SCAN+rVV10 predicts that CoCuO4 [I41md] (on the lattice of IrCuO4) has a DOS near E_F (about ±0.4 eV) of 0.525 states/eV per atom, a spin polarisation in the vicinity of the Fermi level of -72.60 % and a maximum local spin moment of 0.899 Bohr magnetons.

DFT-r2SCAN gives V8N [P42/mnm] a DOS near E_F (about ±0.4 eV) of 0.988 states/eV per atom, a G_VRH of 68.13 GPa, a VRH Young's modulus of 184.9 GPa, a C11 of 308.7 GPa, a C12 of 180.5 GPa and a C13 of 153.6 GPa.